Computed values

orthorhombic LaAuO3 (Pnma, no. 62)
functional: G0W0 with the Bethe-Salpeter equation (from r²SCAN)
remark: estimated for the indirect exciton, with the direct one at 2.14 eV
computed optical band gap (G0W0-BSE): 2.03 eV

orthorhombic Ni3Pd11Sb2 (Pmmn, no. 59)
functional: r2SCAN
remark: the magnetic order is undecided
largest site-resolved magnetic moment: 0.85 μ_B
saturation magnetization: 0.12 T
abs(P(EF)): 27 %
energetic preference for ferromagnetism over the lowest-lying alternative ordering: 0.0 meV per magnetic atom

monoclinic WOI2 (C2/m, no. 12)
functional: r²SCAN+rVV10
crystallographic density Dx: 7.42 g/cm³
energy relative to competing phases: 82 meV per atom
cohesive energy: 4.38 eV per atom
Fermi-level density of states: 0.37 per eV per atom

SrNiC (C2/m)
functional: r2SCAN
crystallographic density Dx: 4.88 g/cm³
energy relative to competing phases: 35 meV per atom
cohesive energy: 4.81 eV per atom
Fermi-level density of states: 0.29 per eV per atom

Cs2AuSn (I-4c2)
functional: HSE06
computed minimum direct energy gap: 1.34 eV
bandgap calculated with spin–orbit coupling (SOC): 1.26 eV

ZnMoO3 (C2/c)
functional: r²SCAN+U
crystallographic density Dx: 6.23 g/cm³
energy relative to competing phases: 87 meV per atom

tetragonal Si2BAs (I-42d, no. 122)
functional: QSGW
Eg^dir (QSGW): 0.94 eV

triclinic Fe9O10 (P-1, no. 2)
functional: r²SCAN+U
crystallographic density Dx: 5.55 g/cm³
energy relative to competing phases: 42 meV per atom

monoclinic Rh3O4F (Cm, no. 8)
functional: r2SCAN
net magnetic moment μ: 0.00 Bohr magnetons per atom

Al9P (Cmc21), no spin
functional: r2SCAN
volume: 17.2 Å^3/atom

triclinic Ta3Fe2Si (P-1, no. 2)
functional: r2SCAN
largest site-resolved magnetic moment: 2.39 μ_B
saturation magnetization: 0.00 T
abs(P(EF)): 0.00 %
energetic preference for ferromagnetism over the lowest-lying alternative ordering: -33 meV per magnetic atom

monoclinic Ba5Zr2P3 (P2_1/c, no. 14)
functional: r2SCAN
volume: 42.1 Å^3/atom